Simulation summary

Formula	Space group	System	experiment	Theory	Remark	Result
(11-20)-oriented ordered Hg0.5Zn0.5Se0.5Te0.5 surface	R3m	film thickness 4.4 Å	-	PET-MAD-S 1.6+D3(BJ) (machine-learned potential)	-	surface formation energy 0.27 J/m^2
cubic silver(I) oxide	-	-	band gap 1.46 eV	HSEsol	-	computed band gap 1.04 eV
Ta2Mo2S5Te3	Cm	In substituting for Mo (12-fold site), 12.5% In	-	r²SCAN	doubtful: the average over energy may be far from the value at the Fermi level itself, and can even change the other way	DOS within ~0.4 eV of EF 0.368 states/eV per atom
(110)-oriented full-Heusler VMn2Al surface	-	film thickness 4.1 Å	-	GGA-PBE	doubtful	surface formation energy 2.26 J/m^2